{"compound": "Ga4SeS3", "space_group": "P3m1", "system": "+1.2% equibiaxial strain in (0001)", "method": "PBE+D3(BJ)", "lattice constant a [Å]": 3.693, "c [Å]": 15.47, "crystal density [g/cm³]": 4.124, "average nearest-neighbor distance [Å]": 2.399, "d_min(S–first shell) [Å]": 2.378, "maximum first-shell bond length around sulfur [Å]": 2.381}